Crystal; System; Theory; Remark; Result
otherwise H-passivated Si(001)-2×1 surface; reaction SiH3Cl(g) → SiH2Cl* + H* (dissociative adsorption) at the two atoms of one dimer (bare Si and bare Si), 2.36 nm² cell; transition-state theory on RPBE//r2SCAN+rVV10; r2SCAN+rVV10 missed its lab check on barriers; "decadic logarithm of the rate per available site in 1/s, from the gas phase over the barrier, at 1 Torr and 400 °C 0.1; decadic logarithm of the rate per available site in 1/s, from the gas phase over the barrier, at 1 Torr and 600 °C 0.5; decadic logarithm of the rate per available site in 1/s, from the gas phase over the barrier, at 1 Torr and 800 °C 0.8; decadic logarithm of the rate per available site in 1/s, from the gas phase over the barrier, at 1 Torr and 1000 °C 1.0"
F-covered α-cristobalite SiO₂(101), 4.9 F per nm²; ligand transfer F* + AlCl(CH3)2 → CH3* + AlFCl(CH3), which hands CH3 to a top Si atom (originally bonded to 3 O and 1 F), 1.63 nm² cell; transition-state theory on ωB97M-V//r2SCAN+rVV10; "r2SCAN+rVV10 missed its lab check on barriers; a higher saddle may lie on the way"; "log10 of the rate in s⁻¹ at which a free site reacts over the barrier with the gas at 1 Torr, 150 °C -5.3; log10 of the rate in s⁻¹ at which a free site reacts over the barrier with the gas at 1 Torr, 250 °C -4.4; log10 of the rate in s⁻¹ at which a free site reacts over the barrier with the gas at 1 Torr, 350 °C -3.8; log10 of the surface reaction rate constant in s⁻¹ at 150 °C, from the adsorbed state 0.6; log10 of the surface reaction rate constant in s⁻¹ at 250 °C, from the adsorbed state 2.6; log10 of the surface reaction rate constant in s⁻¹ at 350 °C, from the adsorbed state 4.0"
unpassivated, adsorbate-free Ge(001) surface, 2×1; reaction AsH3(g) → AsH2* + H* (dissociative adsorption) at the two atoms of one dimer (bare Ge and bare Ge), 2.56 nm² cell; transition-state theory on HSE06-D3(BJ)//r2SCAN+rVV10; r2SCAN+rVV10 missed its lab check on barriers; "decadic logarithm of the rate per available site in 1/s, from the gas phase over the barrier, at 1 Torr and 300 °C 3.6; decadic logarithm of the rate per available site in 1/s, from the gas phase over the barrier, at 1 Torr and 400 °C 3.4; decadic logarithm of the rate per available site in 1/s, from the gas phase over the barrier, at 1 Torr and 500 °C 3.3; log10 of the surface reaction rate constant in s⁻¹, starting from the adsorbed state, at 300 °C 6.0; log10 of the surface reaction rate constant in s⁻¹, starting from the adsorbed state, at 400 °C 7.0; log10 of the surface reaction rate constant in s⁻¹, starting from the adsorbed state, at 500 °C 7.7"
H-passivated Si₀.₅Ge₀.₅(001)-2×1, except at the reaction site; reaction SiH2Cl2(g) → SiH2Cl* + Cl* (dissociative adsorption) at the two atoms of one dimer (bare Si and bare Si), 2.46 nm² cell; transition-state theory on rev-vdW-DF2//r2SCAN+rVV10; "r2SCAN+rVV10 missed its lab check on barriers; one random arrangement of the alloy"; "decadic logarithm of the rate per available site in 1/s, from the gas phase over the barrier, at 1 Torr and 400 °C 2.5; decadic logarithm of the rate per available site in 1/s, from the gas phase over the barrier, at 1 Torr and 600 °C 2.3; decadic logarithm of the rate per available site in 1/s, from the gas phase over the barrier, at 1 Torr and 800 °C 2.2; decadic logarithm of the rate per available site in 1/s, from the gas phase over the barrier, at 1 Torr and 1000 °C 2.1; log10 of the surface reaction rate constant in s⁻¹, starting from the adsorbed state, at 400 °C 10.6; log10 of the surface reaction rate constant in s⁻¹, starting from the adsorbed state, at 600 °C 10.8"